{"formula": "amorphous indium-zinc oxide (1:1 In:Zn)", "case": "O atom (neighbours In at 2.01 Å (which has 4 O), In at 2.07 Å (6 O), In at 2.10 Å (6 O)), pristine, quenched model 7, 1 eV broadening, energies calibrated against the measured ZnO peak", "xc": "LAK with a full core hole on r2SCAN geometries", "remark": "not checked against measurements; a learned potential made the glass", "cross section at the 1st of 4 maxima in the O K-edge NEXAFS spectrum [Mb]": 0.88, "oxygen K-edge photoabsorption cross section at peak 2 of 4 [Mb]": 0.65, "O K-edge NEXAFS cross section at the 3rd of 4 maxima [Mb]": 0.69, "maximum cross-section of the 4th of 4 peaks in the O K-edge absorption spectrum [Mb]": 0.36}
{"formula": "amorphous indium-gallium oxide (1:5 In:Ga)", "case": "O atom (neighbours Ga at 1.83 Å (which has 4 O), Ga at 1.86 Å (4 O), In at 2.27 Å (5 O); 3.31 Å from the defect) at an O vacancy (charge 0; the missing O was bonded to 3 Ga; nearest metals Ga at 1.7 Å, Ga at 2.2 Å, Ga at 2.2 Å, Ga at 3.4 Å and Ga at 3.5 Å), spectrum broadened by 1 eV, photon energies calibrated using the experimental ZnO peak", "xc": "r2SCAN with a full core hole", "remark": "not checked against measurements; a learned potential made the glass; includes a lasting rearrangement of the glass", "cross section at the 1st of 4 maxima in the O K-edge NEXAFS spectrum [Mb]": 1.16, "oxygen K-edge photoabsorption cross section at peak 2 of 4 [Mb]": 0.80, "O K-edge NEXAFS cross section at the 3rd of 4 maxima [Mb]": 0.75, "maximum cross-section of the 4th of 4 peaks in the O K-edge absorption spectrum [Mb]": 0.44}
{"formula": "amorphous indium-gallium oxide (1:2 In:Ga)", "case": "O atom (neighbours Ga at 1.85 Å (which has 4 O), Ga at 1.89 Å (4 O), Ga at 1.96 Å (5 O)), pristine, quenched model 2, 1 eV broadening, energies calibrated against the measured ZnO peak", "xc": "LAK with a full core hole on r2SCAN geometries", "remark": "not checked against measurements; a learned potential made the glass", "cross section at the 1st of 3 maxima in the O K-edge NEXAFS spectrum [Mb]": 0.91, "oxygen K-edge photoabsorption cross section at peak 2 of 3 [Mb]": 0.89, "O K-edge NEXAFS cross section at the 3rd of 3 maxima [Mb]": 0.73}
{"formula": "a-InGaZnO (In:Ga:Zn = 1:2:1)", "case": "O atom (neighbours Ga at 1.83 Å (which has 4 O), Ga at 1.85 Å (5 O), Zn at 1.97 Å (4 O), Ga at 2.31 Å (4 O); 3.03 Å from the defect) at an O vacancy (charge 0; the missing O was bonded to 1 In and 2 Ga; nearest metals Ga at 1.5 Å, Ga at 1.6 Å, In at 2.3 Å, Zn at 2.9 Å and Zn at 2.9 Å), spectrum broadened by 1 eV, photon energies calibrated using the experimental ZnO peak", "xc": "r2SCAN with a full core hole", "remark": "not checked against measurements; a learned potential made the glass", "cross section at the 1st of 2 maxima in the O K-edge NEXAFS spectrum [Mb]": 1.07, "oxygen K-edge photoabsorption cross section at peak 2 of 2 [Mb]": 0.53}
{"formula": "a-InGaZnO4", "case": "O atom (neighbours Ga at 1.90 Å (which has 4 O), Zn at 1.93 Å (3 O), Zn at 2.14 Å (4 O), In at 2.19 Å (5 O)), pristine, quenched model 1, 1 eV broadening, energies calibrated against the measured ZnO peak", "xc": "r2SCAN with half a core hole", "remark": "not checked against measurements; a learned potential made the glass", "cross section at the 1st of 3 maxima in the O K-edge NEXAFS spectrum [Mb]": 1.60, "oxygen K-edge photoabsorption cross section at peak 2 of 3 [Mb]": 0.61, "O K-edge NEXAFS cross section at the 3rd of 3 maxima [Mb]": 0.57}
{"formula": "a-InGaZnO (In:Ga:Zn = 3:2:1)", "case": "O atom (neighbours Ga at 1.83 Å (which has 4 O), In at 2.10 Å (6 O), In at 2.20 Å (6 O)), pristine, quenched model 2, 1 eV broadening, energies calibrated against the measured ZnO peak", "xc": "r2SCAN with a full core hole", "remark": "not checked against measurements; a learned potential made the glass", "cross section at the 1st of 3 maxima in the O K-edge NEXAFS spectrum [Mb]": 1.00, "oxygen K-edge photoabsorption cross section at peak 2 of 3 [Mb]": 1.03, "O K-edge NEXAFS cross section at the 3rd of 3 maxima [Mb]": 0.49}
{"formula": "amorphous gallium-zinc oxide (1:1 Ga:Zn)", "case": "O atom (neighbours Ga at 1.90 Å (which has 4 O), Ga at 1.97 Å (5 O), Zn at 2.01 Å (4 O), Zn at 2.12 Å (5 O)), quench 2, defect-free, rearranged to lower energy, 1 eV broadening, energies calibrated to expt. ZnO peak", "xc": "r2SCAN with a full core hole", "remark": "not checked against measurements; a learned potential made the glass", "cross section at the 1st of 3 maxima in the O K-edge NEXAFS spectrum [Mb]": 1.34, "oxygen K-edge photoabsorption cross section at peak 2 of 3 [Mb]": 1.07, "O K-edge NEXAFS cross section at the 3rd of 3 maxima [Mb]": 0.40}
{"formula": "a-InGaZnO (In:Ga:Zn = 1:3:2)", "case": "O atom (neighbours Ga at 1.80 Å (which has 4 O), Zn at 1.94 Å (4 O), Zn at 1.98 Å (4 O)), pristine, quenched model 8, 1 eV broadening, energies calibrated against the measured ZnO peak", "xc": "r2SCAN with a full core hole", "remark": "not checked against measurements; a learned potential made the glass", "cross section at the 1st of 2 maxima in the O K-edge NEXAFS spectrum [Mb]": 1.09, "oxygen K-edge photoabsorption cross section at peak 2 of 2 [Mb]": 0.37}
{"formula": "amorphous In-Zn oxide (In:Zn = 1:5)", "case": "O atom (neighbours Zn at 1.99 Å (which has 4 O), Zn at 2.02 Å (4 O), Zn at 2.05 Å (4 O), Zn at 2.20 Å (4 O)), defect-free, quenched sample 5, 1 eV broadening, energy scale calibrated to ZnO's measured peak", "xc": "r2SCAN with a full core hole", "remark": "not checked against measurements; a learned potential made the glass", "cross section at the 1st of 3 maxima in the O K-edge NEXAFS spectrum [Mb]": 1.05, "oxygen K-edge photoabsorption cross section at peak 2 of 3 [Mb]": 1.09, "O K-edge NEXAFS cross section at the 3rd of 3 maxima [Mb]": 0.48}
{"formula": "amorphous indium-zinc oxide (5:1 In:Zn)", "case": "O atom (neighbours Zn at 2.11 Å (which has 5 O), Zn at 2.16 Å (4 O), In at 2.17 Å (5 O), In at 2.18 Å (3 O); 2.62 Å from the defect) at an O vacancy (charge 0; the missing O was bonded to 2 In and 1 Zn; nearest metals In at 1.2 Å, In at 2.1 Å, Zn at 2.2 Å, Zn at 3.1 Å and In at 3.4 Å), spectrum broadened by 1 eV, photon energies calibrated using the experimental ZnO peak", "xc": "r2SCAN with a full core hole", "remark": "not checked against measurements; a learned potential made the glass", "cross section at the 1st of 5 maxima in the O K-edge NEXAFS spectrum [Mb]": 1.01, "oxygen K-edge photoabsorption cross section at peak 2 of 5 [Mb]": 0.85, "O K-edge NEXAFS cross section at the 3rd of 5 maxima [Mb]": 0.66, "maximum cross-section of the 4th of 5 peaks in the O K-edge absorption spectrum [Mb]": 0.45, "maximum cross-section of the 5th of 5 peaks in the O K-edge absorption spectrum [Mb]": 0.53}
{"formula": "a-InGaZnO (In:Ga:Zn = 5:1:6)", "case": "O atom (neighbours Zn at 1.91 Å (which has 4 O), Zn at 1.97 Å (5 O), Zn at 2.05 Å (5 O), In at 2.06 Å (5 O)), pristine, quenched model 5, 1 eV broadening, energies calibrated against the measured ZnO peak", "xc": "r2SCAN with a full core hole", "remark": "not checked against measurements; a learned potential made the glass", "cross section at the 1st of 2 maxima in the O K-edge NEXAFS spectrum [Mb]": 0.91, "oxygen K-edge photoabsorption cross section at peak 2 of 2 [Mb]": 1.05}
{"formula": "amorphous Ga-Zn oxide (Ga:Zn = 2:1)", "case": "O atom (neighbours Ga at 1.86 Å (which has 5 O), Ga at 1.90 Å (5 O), Zn at 2.00 Å (5 O)), defect-free, quenched sample 1, 1 eV broadening, energy scale calibrated to ZnO's measured peak", "xc": "LAK with a full core hole on r2SCAN geometries", "remark": "not checked against measurements; a learned potential made the glass", "cross section at the 1st of 2 maxima in the O K-edge NEXAFS spectrum [Mb]": 1.22, "oxygen K-edge photoabsorption cross section at peak 2 of 2 [Mb]": 0.82}